Task: estimate the r2SCAN+rVV10 result for W substituting for vanadium in monazite-type LaVO4 (1 in every 4 substituted).
Answer: ΔE_sub 2.58 eV

Q: What does r2SCAN+D3(BJ) give for a sheet of HfSeTe in Cm (2 ML)?
A: The E_vac − E_CBM is 4.85 eV.

Task: estimate the vdW-DF-cx result for a neutral S vacancy (site 5 of 5) in Cd5ZnS5Te in Cm (36-atom supercell, elemental reference states) (remark: doubtful: it includes the strain energy of another functional's geometry).
Answer: E_form 3.07 eV

Task: estimate the DFT-PBEsol result for the (11-20) surface of InCrO2 in R-3m (7.5 Å film).
Answer: surface energy per unit area 1.47 J m⁻²

Q: What does DFT-r2SCAN give for BaSr2TeS2 in Cc?
A: The transverse sound velocity vt of the polycrystalline aggregate is 2.457 km/s and the θD from the mean sound velocity is 253.2 K.

Q: What does DFT-r2SCAN give for a neutral Ni-on-Ge antisite defect in Ni5Ge2 in Cccm (28-site supercell, μ_Ni at the Ni-rich limit)?
A: The E_form is 0.75 eV.

Task: estimate the DFT-r2SCAN result for ZrAsS in Immm.
Answer: cell length a 3.644 Å, cell length b 5.109 Å, cell length c 12.48 Å, mass density 5.665 g/cm³, ⟨dNN⟩ 2.542 Å and min. internuclear distance 2.422 Å

Task: estimate the DFT-HSE06 result for the (100) facet of Ni2AuIn2 in P4/mbm (13.7 Å slab) (remark: doubtful: it includes the strain energy of another functional's geometry).
Answer: surface energy per unit area 1.41 J m⁻²

Task: estimate the DFT-PBEsol result for the (010) surface of LaMoO4 in C2/c (5.7 Å film).
Answer: net magnetic moment μ 0.17 μ_B/atom

Q: What does PET-OMat-S (machine-learned potential) give for BaRh2Zn in R-3m?
A: The cell volume per atom is 24.4 Å^3/atom.

Task: estimate the DFT-PBEsol result for V6Co5Ir in Immm.
Answer: mass density 9.111 g/cm³, ⟨dNN⟩ 2.471 Å, cell length a 4.085 Å, cell length b 5.775 Å, cell length c 12.25 Å and avg. distance from V to its 14 NNs 2.667 Å

Task: estimate the r2SCAN+SOC result for Zr substituting for Sc (14-fold site) in Sc4PtCu2Ga in R-3m (1 in every 16 substituted) (remark: doubtful: it includes the strain energy of another functional's geometry).
Answer: ΔE_sub 0.49 eV

Task: estimate the SevenNet-l3i5 (machine-learned potential) result for the (11-20) facet of ordered Hg0.2Zn0.8S0.6Te0.4 in R3m (8.1 Å slab).
Answer: surface energy per unit area 0.15 J m⁻²

Task: estimate the DFT (LDA) result for the (100) surface of CdZn2Te3 in Cmc21 (6.6 Å film).
Answer: E_vac − E_CBM 3.70 eV

Q: What does DFT (LDA) give for MnNi4Si4Ge2 in C2?
A: The net magnetic moment μ is 0.33 μ_B/atom.

Q: What does SCAN+rVV10 give for the (110) facet of TaIr4Al5 in P4/mmm (8.3 Å slab)?
A: The WF is 5.02 eV.

Q: What does DFT-PBEsol give for the (010) facet of Zn2SnAs3 in Cc (18.3 Å slab)?
A: The surface energy per unit area is 0.70 J m⁻².

Task: estimate the DFT (LDA) result for the (110) facet of ScRhPtZn in F-43m (4.4 Å slab).
Answer: DOS near EF (about ±0.2 eV) 0.367 states/eV per atom

Task: estimate the DFT-PBEsol result for the (0001) facet of TiCo3 in P63/mmc (14.4 Å slab) (remark: doubtful).
Answer: DOS near EF (about ±0.2 eV) 1.215 states/eV per atom and near-EF spin polarization -48.96 %

Task: estimate the mBEEF result for the (100) surface of In2GaPSb2 in I-4m2 (8.7 Å film).
Answer: theoretical lowest direct band-gap energy E_dir 0.780 eV

Q: What does DFT-HSE06 give for Li substituting for Cu (site 1 of 3) in γ-CuMoO4 in P-1 (1 in 6) (remark: doubtful: the run may have ended in a false, metastable or unconverged electronic or spin state)?
A: The theoretical widest band gap in the vicinity of the Fermi level is 1.876 eV, the theoretical occupied-unoccupied gap is 1.876 eV and the total magnetic moment per cell is 2 μ_B.

Q: What does DFT-HSE06 give for the neutral Sr self-interstitial in Sr2NiH5 in I4mm (32-atom supercell, elemental reference states) (remark: doubtful: it includes the strain energy of another functional's geometry)?
A: The E_form is 1.57 eV.

Q: What does mBEEF give for the (110) facet of Sc4AgZn in P4/mmm (6.9 Å slab)?
A: The WF is 3.21 eV.

Task: estimate the DFT-r2SCAN result for Cu6Zn5Ge in P2/m.
Answer: cell length a 4.454 Å, cell length b 5.344 Å and cell length c 6.591 Å